First-principles data

We ran TASK on tetragonal GaAsS4 (I-4) (on the lattice of AlAsS4) and found that its calculated smallest direct gap is 2.870 eV.
We ran HSE06 on tetragonal Mg2CdO3 (P4/nmm) and found that its calculated smallest direct gap is 3.018 eV.